First-principles data

compound & system & theory & remark & log10(equilibrium coverage) of the molecularly adsorbed species at 400 °C, as a fraction of sites and with reactions neglected \\
\hline
amorphous SiO$_{2}$ with 4.1 OH per 100 Å² of surface & WCl5 adsorbed on a full inhibitor layer of acetic acid (bound by AcOH + OH* → C2H3O2* + H2O; 3.4 per nm²), cell footprint 1.45 nm², gas pressure set to 10 Pa & transition-state theory on HSE06-D3(BJ)//r2SCAN+rVV10 & not checked against measurements; one patch of a glass that a learned potential made; the slab has a lower form; with estimated vibrations & -4.3 \\